First-principles data

| Compound | Symmetry | System | Theory | Surface energy per unit area [J m-2] |
|---|---|---|---|---|
| (100)-oriented HLuOSe surface | P2₁/m | d_slab = 5.1 Å | MACE-MPA-0 (machine-learned potential) | 0.48 |